We ran r²SCAN on a (150) slab of lanthanum cobalt silicide (LaCoSi2) in Cmcm and found that its work function Φ is 3.60 eV.
We ran PBEsol on a (001) slab of lanthanum thorium chromium silicide (LaTh3Cr8Si8) in P4/mmm and found that its work function Φ is 2.59 eV.